Within r²SCAN+rVV10, the reaction Al-O + H2O → Al-OH + H-O of one molecule with one Al-O bond in amorphous Al2O3 (at one 1.79 Å bond picked as typical, with the attacked Al bonded to 4 O, and the leaving O to 3 Al at angles of 125° and 134° to the bond, in the product) (remark: a learned potential made the glass; other bonds change too; the attacked bond doesn't fully break) is found to have an attacked-Al Bader charge of 2.51 e, a QTAIM charge of the leaving O atom of -1.57 e, an AIM charge on the oxygen atom from the reactant molecule of -1.50 e and a net atomic charge of the transferred H from Bader analysis of 0.67 e.